Calculated properties

| crystal | symmetry | theory | volume [Å³ per atom] |
|---|---|---|---|
| BiMnWO6 | Cc | r2SCAN+U | 13.1 |
| Fe3Ni | R-3m | r2SCAN | 11.5 |